B4 zinc oxide, Ag–vacancy complex (Ag$_{\mathrm{Zn}}$–V$_{\mathrm{Zn}}$), q = -2, S = 1/2, approximate Cs symmetry by HSE06 -> total net spin on silver atoms 0.45 electrons, total net spin on oxygen atoms 0.53 electrons, total net spin on zinc atoms 0.02 electrons
cassiterite (tin dioxide), Ag at the Sn position (Ag$_{\mathrm{Sn}}$), spin-1/2 defect with charge 0, near-C_2h configuration by HSE06 -> total net spin on silver atoms 0.34 electrons, total net spin on oxygen atoms 0.66 electrons, total net spin on tin atoms 0.00 electrons
monoclinic gallium(III) oxide, Ag at the Ga position (Ag$_{\mathrm{Ga}}$), q = -1, S = 1/2, 6-fold coordinated Ga site with a mean O–Ga distance of 2.00 Å, approximate C1 symmetry by HSE06 -> total net spin on silver atoms 0.56 electrons, total net spin on gallium atoms 0.00 electrons, total net spin on oxygen atoms 0.44 electrons
β-silicon nitride, Ag at the Si position (Ag$_{\mathrm{Si}}$), q = -2, S = 1/2, approximate Cs symmetry by HSE06 -> total net spin on silver atoms 0.42 electrons, total net spin on nitrogen atoms 0.55 electrons, total net spin on silicon atoms 0.03 electrons